DFT results

When tetragonal Ag2InAl2 (space group P4/mbm) is calculated with DFT-r2SCAN, the absorption of a small sphere in water (400 to 700 nm) is 7.2 μm²/μm³ and the absorption of a small sphere in water (700 to 1350 nm) is 1.9 μm²/μm³.

We ran DFT-r2SCAN on hexagonal CaRh6Si4 (space group P-6m2) and found that its absorption of a small sphere in water (400 to 700 nm) is 15 μm²/μm³ and its absorption of a small sphere in water (700 to 1350 nm) is 4.5 μm²/μm³.

When orthorhombic ZrCuInGa (space group Pmmm) is calculated with DFT-r2SCAN, the absorption of a small sphere in water (400 to 700 nm) is 12 μm²/μm³ and the absorption of a small sphere in water (700 to 1350 nm) is 6.5 μm²/μm³.

We ran DFT-r2SCAN on hexagonal Zr6CoP2 (space group P-62m) and found that its absorption of a small sphere in water (400 to 700 nm) is 15 μm²/μm³ and its absorption of a small sphere in water (700 to 1350 nm) is 4.2 μm²/μm³.

When tetragonal Ni6Zn2CN (space group P4/mmm) is calculated with DFT-r2SCAN, the absorption of a small sphere in water (400 to 700 nm) is 20 μm²/μm³ and the absorption of a small sphere in water (700 to 1350 nm) is 8.9 μm²/μm³.

We ran DFT-r2SCAN on tetragonal BaGa4Al3 (space group P4/mmm) and found that its absorption of a small sphere in water (400 to 700 nm) is 10 μm²/μm³ and its absorption of a small sphere in water (700 to 1350 nm) is 3.1 μm²/μm³.

We ran DFT-r2SCAN on cubic YbNiCu4 (space group F-43m) and found that its absorption of a small sphere in water (400 to 700 nm) is 21 μm²/μm³ and its absorption of a small sphere in water (700 to 1350 nm) is 4.3 μm²/μm³.

We ran DFT-r2SCAN on Ti2Nb3Ru (space group P63/mmc) and found that its absorption of a small sphere in water (400 to 700 nm) is 11 μm²/μm³ and its absorption of a small sphere in water (700 to 1350 nm) is 2.9 μm²/μm³.

When SrHf4S8 (space group C2/m) is calculated with r2SCAN+rVV10, the absorption of a small sphere in water (400 to 700 nm) is 3.6 μm²/μm³ and the absorption of a small sphere in water (700 to 1350 nm) is 17 μm²/μm³.

We ran r2SCAN+rVV10 on trigonal W3MoTe2Se4S2 (space group P3m1) and found that its absorption of a small sphere in water (400 to 700 nm) is 5.6 μm²/μm³ and its absorption of a small sphere in water (700 to 1350 nm) is 0.70 μm²/μm³.

We ran DFT-r2SCAN on orthorhombic MoRhIr4 (space group Cmmm) and found that its absorption of a small sphere in water (400 to 700 nm) is 6.7 μm²/μm³ and its absorption of a small sphere in water (700 to 1350 nm) is 2.1 μm²/μm³.

We ran DFT-r2SCAN on Sc2MgHfP4 (space group P2/m) and found that its absorption of a small sphere in water (400 to 700 nm) is 13 μm²/μm³ and its absorption of a small sphere in water (700 to 1350 nm) is 3.5 μm²/μm³.

We ran DFT-r2SCAN on tetragonal EuTiO3 and found that its absorption of a small sphere in water (400 to 700 nm) is 2.6 μm²/μm³ and its absorption of a small sphere in water (700 to 1350 nm) is 14 μm²/μm³.

We ran DFT-r2SCAN on tetragonal CeCdSn2 (space group P4/mmm) and found that its absorption of a small sphere in water (400 to 700 nm) is 17 μm²/μm³ and its absorption of a small sphere in water (700 to 1350 nm) is 4.3 μm²/μm³.

When orthorhombic Ag3Zn5 (space group Cmmm) is calculated with DFT-r2SCAN, the absorption of a small sphere in water (400 to 700 nm) is 11 μm²/μm³ and the absorption of a small sphere in water (700 to 1350 nm) is 2.1 μm²/μm³.

We ran DFT-r2SCAN on hexagonal Zr4CuInC2 (space group P-6m2) and found that its absorption of a small sphere in water (400 to 700 nm) is 14 μm²/μm³ and its absorption of a small sphere in water (700 to 1350 nm) is 6.6 μm²/μm³.

When orthorhombic MgPdGa4 (space group Cmcm) is calculated with DFT-r2SCAN, the absorption of a small sphere in water (400 to 700 nm) is 8.8 μm²/μm³ and the absorption of a small sphere in water (700 to 1350 nm) is 2.8 μm²/μm³.

When triclinic CdSnGeAsP (space group P1) is calculated with DFT-r2SCAN, the absorption of a small sphere in water (400 to 700 nm) is 7.1 μm²/μm³ and the absorption of a small sphere in water (700 to 1350 nm) is 1.8 μm²/μm³.

We ran DFT-r2SCAN on RhIrGaAl (space group P4mm) and found that its absorption of a small sphere in water (400 to 700 nm) is 15 μm²/μm³ and its absorption of a small sphere in water (700 to 1350 nm) is 6.8 μm²/μm³.

When monoclinic Ca2LaPt2 (space group P2_1/m) is calculated with DFT-r2SCAN, the absorption of a small sphere in water (400 to 700 nm) is 24 μm²/μm³ and the absorption of a small sphere in water (700 to 1350 nm) is 7.7 μm²/μm³.

When orthorhombic Sc3RhPt2 (space group Cmmm) is calculated with DFT-r2SCAN, the absorption of a small sphere in water (400 to 700 nm) is 29 μm²/μm³ and the absorption of a small sphere in water (700 to 1350 nm) is 5.8 μm²/μm³.

We ran DFT-r2SCAN on B20 MnSi (space group P2_13) and found that its absorption of a small sphere in water (400 to 700 nm) is 13 μm²/μm³ and its absorption of a small sphere in water (700 to 1350 nm) is 5.5 μm²/μm³.

When Pd5Cu7 (space group C2/m) is calculated with DFT-r2SCAN, the absorption of a small sphere in water (400 to 700 nm) is 20 μm²/μm³ and the absorption of a small sphere in water (700 to 1350 nm) is 4.7 μm²/μm³.

We ran DFT-r2SCAN on ScZrCoCu (space group F-43m) and found that its absorption of a small sphere in water (400 to 700 nm) is 18 μm²/μm³ and its absorption of a small sphere in water (700 to 1350 nm) is 7.3 μm²/μm³.